Calculated properties

When Rh₂AuGe (rhodium gold germanide) [P4/mmm, No. 123] is calculated with PET-OMat-S (machine-learned potential), the elastic constant C11 is 300.7 GPa, the elastic constant C12 is 76.61 GPa, the elastic constant C13 is 163.7 GPa, the elastic constant C33 is 218.5 GPa and the elastic constant C44 is 79.55 GPa.
When Pb3HgSe3Te [R3m] is calculated with GGA-PBEsol (remark: doubtful: the cell is unstable against strain in DFT), the elastic constant C11 is 58.33 GPa, the elastic constant C12 is 63.72 GPa, the elastic constant C13 is 44.32 GPa, the elastic constant C33 is 71.85 GPa and the elastic constant C44 is -7.97 GPa.
We ran PET-OMat-S (machine-learned potential) on intermetallic ZrPtNiZn [I4̄m2, No. 119] and found that its elastic constant C11 is 155.1 GPa, its elastic constant C12 is 155.6 GPa and its elastic constant C44 is 21.89 GPa.
When intermetallic Cu₄Bi [I4/m, No. 87] is calculated with MACE-MPA-0 (machine-learned potential), the elastic constant C11 is 113.5 GPa, the elastic constant C12 is 58.61 GPa, the elastic constant C13 is 80.27 GPa, the elastic constant C33 is 96.68 GPa and the elastic constant C44 is 26.78 GPa.